Computed values

According to ωB97M-V//PBE0-D3(BJ), gaseous WBr5 (10 Pa in 100 Pa of N2) (remark: not checked against measurements; spin-orbit coupling is treated only roughly; a ground state's spin is unsure) has a log10 f_monomer at equilibrium, formula-unit basis, 100 °C of 0.0, a log10 f_monomer at equilibrium, formula-unit basis, 200 °C of 0.0, a log10 f_monomer at equilibrium, formula-unit basis, 300 °C of 0.0 and a log10 f_monomer at equilibrium, formula-unit basis, 400 °C of 0.0.